DFT results

Calculations on a C dangling bond (backed by three C, a C on a Si site of the top layer) with N in place of the C (charge 0; 0.9 Å into the 4H-SiC from the interface at the Si face (0001) of 4H-SiC; nearest its centre are N at 0.0 Å, C at 1.6 Å and C at 1.6 Å) in a stack of SiO₂/4H-SiC (polar faces, model 4) with PBEsol on HSE06 geometries (remark: atoms' shifts narrowly missed their lab check; one small model of the interface) yield a defect-induced ΔE_B(C 1s) (initial state, averaged over 3 atoms 1.6 Å from the defect center) of 0.70 eV, a defect-induced ΔE_B(Si 2p) (initial state, averaged over 3 atoms 2.9 Å from the defect center) of -0.02 eV, a defect-induced initial-state C 1s core-level shift for one atom 3.0 Å from the defect center of 0.02 eV, a defect-induced ΔE_B(Si 2p) (initial state, averaged over 6 atoms 3.0 Å from the defect center) of 0.10 eV and a defect-induced ΔE_B(O 1s) (initial state, averaged over 3 atoms 3.5 Å from the defect center) of -0.01 eV.